Calculated properties

H-Si(111) surface with each top Si atom singly terminated, etch step (*Si)3Si• + SF4(g) → (*Si)3SiF + SF3(g) (the dangling bond taking F from SF4), 1.15 nm² cell; HSE06-D3(BJ)//r2SCAN+rVV10 (remark: not checked against measurements; a structure isn't fully relaxed); energy of the separated products relative to the separated reactants -1.64 eV
splitting of chemisorbed SiBrCl3 into adsorbed SiCl3 and a bromine adatom on Si-terminated Mo3Si(110); harmonic transition-state theory on optB88-vdW//rev-vdW-DF2 (remark: the same calculation in rev-vdW-DF2 missed its lab check on barriers; an adsorbed state has a lower form, perhaps behind a barrier; DFT didn't follow the whole path); decadic logarithm of the forward rate coefficient in s⁻¹ at 200 °C 10.1; decadic logarithm of the forward rate coefficient in s⁻¹ at 300 °C 10.5; decadic logarithm of the forward rate coefficient in s⁻¹ at 400 °C 10.8
low-density a-InGaZnO4 (ρ = 5.53 g/cm³), O atom (bonded to 1 In and 3 Zn at 1.92 to 2.15 Å), defect-free, quenched sample 7; r²SCAN (remark: such values missed their lab check; a learned potential made the glass); oxygen-17 quadrupolar coupling C_Q -1.98 MHz; quadrupolar asymmetry 0.45
amorphous Ga2O3 (a-Ga2O3), O atom (neighbours Ga at 1.80 Å (which has 4 O), Ga at 1.89 Å (4 O), Ga at 2.22 Å (4 O); 2.21 Å from the defect) at an O vacancy (charge +1; the missing O was bonded to 3 Ga; nearest metals Ga at 1.5 Å, Ga at 1.8 Å, Ga at 2.3 Å, Ga at 3.2 Å and Ga at 3.3 Å); LAK on r2SCAN geometries (remark: not checked against measurements; a learned potential made the glass; this form is never the stable one in HSE06); Fermi contact coupling A_iso of ¹⁷O -58.1 MHz; ¹⁷O HFC tensor principal value of least magnitude -46.5 MHz; intermediate-magnitude principal value of the ¹⁷O hyperfine tensor -47.1 MHz; largest-magnitude ¹⁷O A-tensor principal component -80.6 MHz
isolated neutral Ni–Ga atom pair, lowest electronic state found; scalar-relativistic r2SCAN; energy difference ΔE between the second-lowest and lowest electronic configurations found at a separation of 0.25 Å 0.05 eV; energy difference ΔE between the second-lowest and lowest electronic configurations found at a separation of 0.5 Å 0.83 eV; energy difference ΔE between the second-lowest and lowest electronic configurations found at a separation of 0.8 Å 0.89 eV; energy difference ΔE between the second-lowest and lowest electronic configurations found at a separation of 1 Å 0.37 eV; energy difference ΔE between the second-lowest and lowest electronic configurations found at a separation of 1.1 Å 0.04 eV; energy difference ΔE between the second-lowest and lowest electronic configurations found at a separation of 1.2 Å 0.52 eV
chlorinated α-Al2O3(0001), with 5.1 terminal Cl and 5.1 bridging OH per nm², surface O atom (bonded to 3 Al; 2.8 Å below the surface's top heavy atom; one of 14 alike); r2SCAN on r2SCAN+rVV10 geometries; Bader charge on O in the ground state -1.65 e; final-state Bader charge of O, including the core-hole charge -0.93 e
gas-phase dissociative electron attachment e⁻ + TaF4(NHtBu) → TaF3(NHtBu)⁻ + F; r2SCAN-D4//ωB97X-D3(BJ) (remark: not checked against measurements); thermochemical threshold at 0 K 5.10 eV
tetragonal Al1 Ti1 (space group P4/mmm), B trapped at a vacancy of Ti, B next to 4 Ti and 8 Al; r²SCAN (remark: run without spin, though r2SCAN would give the crystal moments); nearest B–Ti separation 2.52 Å; nearest B–Al separation 2.80 Å; distance from B to the nearest ideal Ti lattice site (vacant) 0.07 Å
bare W(100) slab, one impact of a neutral 8 eV He atom, incident along the normal, on a line that passes 1.18 Å from W at the top and 1.37 Å from W 1.5 Å below the top, slab at 0 K; r2SCAN molecular dynamics (remark: not checked against measurements; one trajectory, not a mean); kinetic energy of the scattered He 6.89 eV; reflected He energy as a percentage of its incident energy 86.2 %; angle of reflection θ_r of He relative to the normal 20 deg; scattering angle of reflected He relative to the incident direction 160 deg
hydroxylated (101) face of α-cristobalite SiO2 with 4.9 OH nm⁻² present as single silanols, band of the bend of CH bonded to two C and Hf (mixed with the C-C stretch of CH bonded to two C and Hf; the 4th highest in wavenumber of 6 such; 2 modes per cell) at the reacting site after the step O-H* + HfCp(NMe2)3 → O-Hf(C5H5)(NMe2)2* + HNMe2, 1.6 nm² cell; r2SCAN+rVV10 (remark: the product may have lower forms); participation of the named motion in the band 59 %
dissociation of CoO(OH)2 into Co(OH)2 and O in the gas phase; ωB97M-V//ωB97X-D3(BJ) (remark: not checked against measurements; unsure, as CCSD(T) disagrees); dissociation energy at 0 K 1.92 eV
shorted thin-film capacitor of wurtzite-structured Al0.67Sc0.33N(0001) with Si-terminated NiSi2(111) as top and bottom electrodes, 8 cation planes thick, ordered alloy with zigzag chains of the rarer cation, fluorite-type NiSi2 strained to fit the film, abrupt single-domain model, polarized from bottom to top, with one N moved from the film's outermost layer into the electrode at the top interface, one per 83 Å², neutral cell; PBEsol with a finer k-mesh on r2SCAN+rVV10 geometries (remark: not checked against measurements; includes the electrode's rearranging); total-energy change for uptake of that nitrogen atom by the electrode 3.93 eV
CaF2-type CoSi2, Sn on the Si site (SnSi); RPBE (remark: not checked against measurements); diagonal component of the isotropic elastic dipole tensor, P_11 = P_22 = P_33 (positive for lattice expansion) 11.8 eV
gas-phase ion-pair formation e⁻ + GaBr3(SMe2) → GaBr3⁻ + Me2S⁺ + e⁻; ωB97M-V//ωB97X-D3(BJ) (remark: not checked against measurements); thermochemical threshold at 0 K 7.63 eV
initially bare Ge(100), with buckled dimers (p(2×2)), after adsorbing 4.7 H per nm², 1.28 nm² cell; HSE06//r2SCAN+rVV10 (remark: r2SCAN+rVV10 missed its lab check on level shifts); energy of the slab's highest occupied electronic state, with the vacuum level at zero -5.10 eV; lowest unoccupied state of the slab, referenced to the vacuum level -3.87 eV
a 4-atom Al cluster on Cu(111), unreacted with the surface; PBEsol (remark: the same calculation in r2SCAN+rVV10 missed its lab check; a larger cell may hold a lower, longer shape); energy of the heaped or upright form less the flat-lying form 0.72 eV